Computed values

1. L-antimony(III) oxyfluoride in Pnma: G0W0 with the Bethe-Salpeter equation (from r2SCAN) G0W0-BSE energy of the first direct exciton 5.13 eV, calculated exciton binding energy included in the optical gap 0.47 eV
2. tetragonal Ca7Ge3N2 in I4/mmm: r²SCAN E_f -0.75 eV per atom
3. Ca2SnO4 in Pbam: r2SCAN+rVV10 G 73 GPa, Young modulus 185 GPa
4. monoclinic Mg(IO3)2 (magnesium iodate) in P2_1, (010)-oriented surface: r²SCAN E_surf 0.58 J/m²
5. tetragonal AlHg2AgSe4 in I-42m: r2SCAN+rVV10 E_f -0.47 eV per atom
6. BaRhAs in P213: r2SCAN+rVV10 specific surface energy of the easiest face in its most favourable termination 0.85 J/m²
7. monoclinic Zn2HgS3 in Cc: HSE calculated smallest direct band-gap energy Eg,dir 2.15 eV
8. rhombohedral Zr7GeO8Se8 in R3: r2SCANh E_f -2.38 eV per atom